Calculated properties

At the rev-vdW-DF2 level, LaNiPdAs2 (I-4m2) shows a N(E) within ~0.2 eV of E_F of 0.409 states/eV per atom.
At the HSE06 level, ZrV2B6 (P6/mmm) (on the lattice of NbV2B6) shows a N(E) within ~0.2 eV of E_F of 0.264 states/eV per atom.